{"formula": "rhombohedral Mn1 Ni1 O2", "sg": "R-3m", "case": "temperature: 300", "xc": "Boltzmann equation in r2SCAN+U", "average frequency-normalised phonon broadening at room temperature from r2SCAN+U Boltzmann transport calculations [%]": 2.36, "relative contribution of phonon coherences to the lattice thermal conductivity at room temperature (BTE, r2SCAN+U) [%]": 1.63}